Calculated properties

When an ordered monolayer of the sulfonic acid C12H26O3S (R-SO3H → RSO3* + ½ H2, R = dodecyl) on clean Ag(111) (Γ = 3.47 molecules nm⁻², 1/cell) is calculated with rev-vdW-DF2 (remark: this kind of calculation missed its lab check; such changes were mostly too negative), the change in work function after coating (Δφ) is 0.75 eV.

When an O atom (bonded to 2 Ga and 2 Zn; 3.08 Å from the defect) at an O vacancy (charge 0; the missing O was bonded to 3 Ga; nearest metals Ga at 1.2 Å, Ga at 1.7 Å, Ga at 2.6 Å, Ga at 3.1 Å and Ga at 3.1 Å) in a-GaZnO (Ga:Zn = 5:1) is calculated with LAK on r2SCAN geometries (remark: such values missed their lab check; a learned potential made the glass; includes a lasting rearrangement of the glass), the C_Q(¹⁷O) is 2.98 MHz.

When the elementary step Co(CO)4* → Co(CO)3* + CO* on CoAl(110) (Al/Co termination) precovered with 2.2 CH3CH(CH2)CH3 per nm² (supercell area of 0.91 nm²) is calculated with harmonic transition-state theory on optB88-vdW//rev-vdW-DF2 (remark: the same calculation in rev-vdW-DF2 missed its lab check on clean surfaces' barriers; may be too fast, as any rise to the separated fragments isn't counted), the common logarithm of the reaction probability per surface collision from the gas phase at 300 °C, layer blocking not included is 0.0.

When thermal ALD of CoSi2 from sequential [Co(Me-amd)2], SiHCl3 and H2 pulses, in that order, on mixed Co/Si-terminated CoSi2(110) (doses: 10 Pa for 2 s then 100 Pa for 10 s then 100 Pa for 10 s, with 5 s purges, Me-amd: N,N'-dimethylacetamidinate) is calculated with a mean-field microkinetic model on RPBE//rev-vdW-DF2 (worse than guessing on published processes) (remark: this model missed its lab check; the model has no sink for the precursor's carbon, so any that stays limits growth; etching; that may be false, as this functional puts deposition too far uphill; etching may be this functional's error), the net Co gain per ALD cycle at a substrate temperature of 400 °C is -0.20 atoms/nm² and the net Si gain per ALD cycle at a substrate temperature of 400 °C is -0.39 atoms/nm².

When a pair of substitutional Mg and P atoms on the Cu sublattice of Cu in Fm-3m, No. 225 (supercell size: 108 sites) is calculated with r2SCAN (remark: not checked against measurements; only an order of magnitude, with no vibrational entropy), the log10 of the equilibrium association constant K = [XY]/([X][Y]) in dilute solution at 100 °C (pair and free-solute concentrations per host atom) is 2.0 and the log10 of the equilibrium association constant K = [XY]/([X][Y]) in dilute solution at 400 °C (pair and free-solute concentrations per host atom) is 1.8.

We ran r2SCAN+rVV10 on the reaction NH2(g) + H* → NH3(g) (abstraction by a radical) at a surface N adatom on H-covered GaN(0001)-2×2 with N adatoms (1.05 nm² cell) (remark: this method missed its lab check on barriers; the products lie above the transition state; the saddle covers only part of the step; the saddle may be that of another motion; the surface has already gained unpaired spins) and found that its max(E_j − E_i) over all states i and later states j of the reaction path, including the desorbed state is 1.78 eV.

When cobalt diffusion via vacancies in AuAl2 in Fm-3m, No. 225 (substituting for Al, as a complex with a vacant Al site) is calculated with PBEsol on r2SCAN geometries (remark: the same calculation in r2SCAN missed its lab check), the diffusion activation energy at constant vacancy concentration is 0.71 eV.

When *CCHCO → *CCHC + *O over Ir(100) is calculated with optB88-vdW//rev-vdW-DF2 (remark: the same calculation in rev-vdW-DF2 missed its lab check), the reaction barrier measured from the adsorbed reactant is 1.27 eV.

When LuAlSi in Cmcm is calculated with RPBE + Boltzmann transport (remark: the same calculation in r2SCAN missed its lab check), the phonon-limited electrical resistivity along a at 373 K is 15.1 μΩ·cm, the b-axis phonon-limited resistivity at 373 K is 36.5 μΩ·cm, the electron-phonon resistivity at 373 K along [001] is 20.2 μΩ·cm and the directionally averaged electron-phonon resistivity at 373 K is 21.0 μΩ·cm.

We ran HSE06 on r2SCAN geometries on an O atom (bonded to 1 In, 1 Ga and 1 Zn; to 1 In, 1 Ga and 2 Zn without the defect; 2.28 Å from the defect) at an O vacancy holding one H (charge +1; as H on metal; the missing O was bonded to 1 In, 1 Ga and 2 Zn; nearest metals Zn at 1.9 Å, Zn at 2.0 Å, Ga at 2.4 Å, In at 2.4 Å and Zn at 2.9 Å) in amorphous mixed oxide of indium, gallium and zinc in the atomic proportions 1:3:6 (remark: such values missed their lab check; a learned potential made the glass) and found that its C_Q(¹⁷O) is 5.36 MHz.

When the reaction H* + H* → H2(g) (recombinative desorption) at two top atoms that face each other across a trough (Al-H and Sb-H) on otherwise bare AlSb(110) (1.61 nm² supercell) is calculated with r2SCAN+rVV10, the R(H-H) in the transition-state geometry, new bond is 1.31 Å, the TS bond length of the Al–H bond that is cleaved is 1.74 Å, the TS bond length of the Sb–H bond that is cleaved is 1.89 Å and the lower bound on the imaginary frequency of the transition state is 1032 cm-1.

When the etch step (*GeH)(*Si)2SiH + Cl2(g) → (*Si)2SiHCl + *GeHCl (Cl2 breaking the Si-Ge dimer bond) on (100) surface of Si0.5Ge0.5 in the 2×1 reconstruction with one H at each end of every dimer (Si site with initial bond lengths Si–H 1.49 Å, Si–Si 2.35 and 2.36 Å, Si–Ge 2.46 Å, cleavage of the 2.46 Å bond, 1.22 nm² surface cell) is calculated with transition-state theory on RPBE//r2SCAN+rVV10 (remark: r2SCAN+rVV10 missed its lab check on barriers; a lower path may exist; for an etchant aimed at that atom, though a free one may go elsewhere; one random arrangement of the alloy), the common logarithm of the rate in s⁻¹ per empty site for crossing the barrier from the gas at 1 Torr and 25 °C is -5.8, the common logarithm of the rate in s⁻¹ per empty site for crossing the barrier from the gas at 1 Torr and 250 °C is -2.0 and the common logarithm of the rate in s⁻¹ per empty site for crossing the barrier from the gas at 1 Torr and 600 °C is 0.2.

When the loss of one H atom from adsorbed HCOOH to the Mo(321) surface, leaving COOH* and H*, at a bromine precoverage of 6.3 atoms per nm² (supercell area of 1.11 nm²) is calculated with harmonic transition-state theory on r2SCAN+rVV10//rev-vdW-DF2 (remark: the same calculation in rev-vdW-DF2 missed its lab check on clean surfaces' barriers; any barrier to entering the layer is left out), the common logarithm of the reaction probability per surface collision from the gas phase at 300 °C, layer blocking not included is 0.0.

We ran PBEsol on ordered Si-for-In substitution (1 per 8 In sites) in InP in F-43m, No. 216 (electrically neutral F-43m cell of In7SiP8, tensile test along [111], fully relaxed apart from the imposed strain) and found that its σ_true (tension, ε = 1%) is 0.70 GPa, its σ_true (tension, ε = 2.5%) is 1.84 GPa, its σ_true (tension, ε = 5%) is 4.00 GPa, its σ_true (tension, ε = 7.5%) is 6.15 GPa, its σ_true (tension, ε = 10%) is 8.15 GPa and its σ_true (tension, ε = 12.5%) is 9.86 GPa.

We ran rev-vdW-DF2//r2SCAN+rVV10 on the etch step (*Si)2(*SiCl)SiCl + HCl(g) → (*Si)2SiCl2 + *SiHCl (HCl breaking the Si-Si dimer bond; doped with As; As in place of a subsurface Si, two bonds from the site) on Cl/Si(100)-(2×1) with Cl-Si-Si-Cl dimers (cell area 1.18 nm²) (remark: not checked against measurements; a state is metallic, and so sensitive to the k-mesh) and found that its energy change on adsorption of the intact reactant (negative if bound) is -0.15 eV.

When the aqueous cleavage of the In-O bond of In(OH)2(H2O)-OZn(OH)(H2O)2 (a cluster model of an oxide of In, Ga, Zn or Sn, such as IGZO or ITO) by oxalic acid (3 further explicit waters, etchant at 1 mol/L, a path on which the metal first binds the new group) is calculated with LC-ωPBE-D3(BJ)/SMD//B3LYP-D4 (remark: this method missed its lab check; the metal has fewer neighbors than in many solids, so may react far more easily than its film; the metal may hold too few waters; ωB97M-V's barriers on metals are below measured ones; forms with a further bridge, which can be much lower, were left out), the overall free-energy barrier ΔG‡ (25 °C, largest climb from the reactants or any earlier minimum) is 47.0 kJ/mol and the log10 of the per-bond transition state theory rate in s⁻¹ at 25 °C in 1 M etchant is 4.6.

We ran HISS on Co on Al's site in wurtzite AlN in P63mc (net spin 3 μB at charge -1 and 2 μB at charge -2) (remark: such values missed their lab check) and found that its vertical optical transition energy for electron ionization at q = -2 is 1.28 eV and its vertical emission energy for radiative capture of a hole by the defect in charge state -2 is 5.34 eV.

We ran r2SCAN on a Zn atom (neighbours O at 1.96, 1.98, 2.01 and 2.05 Å; nearest metal Ga at 2.71 Å; 6.53 Å from the defect) at an O vacancy holding one H (charge 0; as H on metal; the missing O was bonded to 2 Ga and 1 Zn; nearest metals Ga at 1.6 Å, Zn at 1.8 Å, Ga at 3.0 Å, Zn at 3.3 Å and Ga at 3.4 Å) in a-GaZnO (Ga:Zn = 2:1) (remark: not checked against measurements; a learned potential made the glass; the isotropic part lacks core polarization; this form is never the stable one in HSE06) and found that its A_iso(⁶⁷Zn) is 5.1 MHz, its smallest-magnitude principal value of the ⁶⁷Zn hyperfine tensor is 4.6 MHz, its principal ⁶⁷Zn hyperfine coupling constant of intermediate magnitude is 5.3 MHz and its largest-magnitude principal value of the ⁶⁷Zn hyperfine tensor is 5.5 MHz.

When the reaction Si-O + H2S → Si-SH + H-O of one molecule with one Si-O bond in porous OSG (SiCOH) with CH3/Si = 2/3 (Si27C18O45H54 cell) (single typical site: bond length 1.62 Å, Si under attack with 3 O and 1 C neighbors, departing O with 2 Si neighbors and a bond angle of 141°) is calculated with r2SCAN+rVV10 (remark: not checked against measurements; the glass is a bond-switching model), the ΔE(free molecule + empty glass → pre-reaction complex) is -0.29 eV.

When the aqueous conversion of [Pd(C2H7NO)2]²⁺ (square planar, singlet, ligand bound by 2 alcohol OH and 2 amine N, protonated at coordinated alcohol O ×2) to [Pd(C2H7NO)2(H2O)]²⁺ (square planar, singlet, ligand bound by 1 alcohol OH and 2 amine N, protonated at alcohol O and coordinated alcohol O) (balanced by liquid water; ligand, in any protonation state: ethanolamine) is calculated with PBE0-D3(BJ)/SMD//B3LYP-D4 with no outer waters (remark: not checked against measurements), the standard free energy change ΔG° at 25 °C is 8.5 kJ/mol.

We ran r2SCAN on interstitial O in amorphous In-Ga-Zn oxide (In:Ga:Zn = 3:1:2) (charge 0, as a peroxide ion, with O bonded to Zn at 1.99 Å, In at 2.29 Å, In at 2.36 Å, and O bonded to In at 2.15 Å, In at 2.48 Å) (remark: a learned potential made the glass) and found that its O–O bond length is 1.489 Å, its harmonic wavenumber of the highest localised defect vibration (host immobilised) is 847 cm-1 and its ⟨q_Bader⟩ of those O atoms is -0.71 e.

When Ru(CO)5 adsorbed on Ru(0001) already carrying 10.1 H adatoms per square nanometre (supercell area of 1.59 nm²) is calculated with rev-vdW-DF2 (remark: this method missed its lab check on clean surfaces; a ligand is bound by another atom than usual; an adsorbed state may be short-lived; it may split as it lands; the search may have missed a lower arrangement of the layer), the adsorption energy relative to that on the clean surface (positive = destabilized) is 0.53 eV.

When antiparallel CdI2-type CaCl2 bilayer, sliding path from AbC AcB stacking to AbC BaC stacking (site order: bottom to top, uppercase = anion) is calculated with LDA (remark: not checked against measurements), the shear domain wall energy (Frenkel-Kontorova model) is 0.453 eV/nm, the γ_DW (tensile, Frenkel-Kontorova) is 0.708 eV/nm and the width of a tensile domain wall in the Frenkel–Kontorova model is 4.27 nm.

When ruthenium at the silicon position (Ru_Si) in TiSi in Pnma, No. 62 (chemical-potential range limited by precipitation of the pure elements or by vacancies forming spontaneously, without other compounds as competing phases) is calculated with PBEsol on r2SCAN geometries (remark: not checked against measurements), the solution energy of Ru under Ti-rich conditions, relative to bulk Ru is 0.12 eV and the solution energy of Ru under Si-rich conditions, relative to bulk Ru is 1.82 eV.

We ran r2SCAN+rVV10 on one N2 molecule in amorphous Y2O3 (at one cell's bottleneck, in a ring of 4 Y and 4 O atoms, centred 1.6 Å from the nearest atom of the undisturbed glass, closest contact N to O 2.19 Å) (remark: not checked against measurements; a learned potential made the glass; bonds of the glass change; the gas is partly an ion, which semilocal DFT favours; a lower path may be missing) and found that its overall permeation barrier along the optimal minimum-energy path (MEP) through the glass, referenced to the isolated gas species is 3.31 eV, its diffusion barrier (highest point on the lowest-barrier path through the glass, relative to the lowest-energy site) is 2.33 eV and its zero-point energy correction to the permeation barrier is 0.07 eV.

We ran HSE06 on a Si dangling bond (backed by two Si and one O) with added S near the interface of SiO2 on Si0.75Ge0.25(001) strained to Si (0.8 Å into the Si0.75Ge0.25 from interface 2) (remark: one site in one model; a lower structure may be missing; the passivant also bonds to other atoms; this method missed its lab check) and found that its ε(+1/-1) − E_VBM, Si0.75Ge0.25 is 0.39 eV.

We ran optB86b-vdW on r2SCAN geometries on Bi migration by the vacancy mechanism in HfN in Fm-3m (on Hf's site, paired with a vacancy of Hf) (remark: not checked against measurements) and found that its solute–vacancy binding enthalpy at 0 K (positive when the pair is bound) is 0.32 eV.

We ran HSE06 on aluminum vacancy (V_Al) in the vicinity of the Al2O3/Al0.25Ga0.75N(0001) interface (Al0.25Ga0.75N (0001) Ga-face against Al2O3, interface 1, 0.8 Å into Al0.25Ga0.75N, site bonded to 3 N + 1 O) (remark: one site in one model; the defect moves or rebonds away from this site; includes a wider rearrangement of the stack; not converged with the cell's size; this method missed its lab check) and found that its effective correlation energy U_eff at charge state +3 is 1.18 eV and its effective correlation energy U_eff at charge state +2 is 0.26 eV.

We ran r2SCAN ΔSCF on r2SCAN+rVV10 geometries on a surface O atom (bonded to O and 3 Al; 3.6 Å below the adsorbate-free surface's top heavy atom) beside reacted F2 (split into 2 × F (on Al)) on amorphous Al2O3 surface with F at an areal density of 7.2 atoms/nm² (at a coverage of 0.90/nm²) (remark: its lab check passed, but had no case like this; one small patch, and a learned potential made the glass; the surface is metastable, as it has a lower form; other products may be lower; less sure, as electrons probably drifted into a level that the hole pulls down) and found that its E_B(O 1s) (adsorbate-free surface E_vac = 0, calibrated to one experimental line) is 539.28 eV, its oxygen 1s core-electron binding energy shift (ΔCEBE) from the same level in the substrate is 1.56 eV and its final-state (screening) contribution to the O 1s binding energy shift from the substrate line is -0.63 eV.

When the etch step (*Si)3CH + I(g) → (*Si)3C• + HI(g) (I• taking H) on 4H-SiC(000-1), with one H on each top C atom (0.98 nm² cell) is calculated with r2SCAN+rVV10 (remark: on the hexagonally stacked one of this polytype's two terraces; the gas has taken charge in one state, which semilocal DFT tends to put too low; without the halogen atom's spin-orbit coupling), the ZPE correction to E_ads before reaction is -0.01 eV.

We ran HSE06 on r2SCAN geometries on an O atom (bonded to 2 In and 2 Ga; 3.30 Å from the defect) at interstitial H (charge +1; as a hydroxyl; nearest metals In at 2.3 Å, Ga at 2.4 Å, Ga at 2.7 Å, In at 3.0 Å and In at 3.2 Å) in a-InGaO (In:Ga = 2:1) (remark: such values missed their lab check; a learned potential made the glass; the sign means little, as η is near 1) and found that its C_Q(¹⁷O) is -2.17 MHz.

When an ordered monolayer of the amine C8H19N (R-NH2 → RNH2*, R = octyl) on bare Ta(110) is calculated with rev-vdW-DF2 (remark: not checked against measurements; a small difference, which magnifies errors), the energy change per molecule added on taking the packing density from 3.72 to 4.35 per nm² (negative if energy is released) is -1.2 eV and the energy change per molecule added on taking the packing density from 4.35 to 5.21 per nm² (negative if energy is released) is -1.1 eV.